crystal  space group  system  functional  lowest zone-center optical phonon frequency (negative if imaginary) [cm⁻¹]
rhombohedral barium bismuthate  -  -1.6% uniaxial strain along [0001]  GGA-PBEsol  14.97
Hf2Ni2Sn  No. 65  -  HSE  86.35